Calculated properties

With ωB97X-D3(BJ), we obtain for gaseous GeMe3(acac) (name: (acetylacetonato)trimethylgermane) a Hirshfeld charge of the germanium atom of 0.48 e, a lowest Hirshfeld charge on a single methyl ligand of -0.10 e, a most positive Hirshfeld partial charge among the CH3 ligands of -0.07 e and a net charge on the acac moiety from Hirshfeld population analysis of -0.22 e.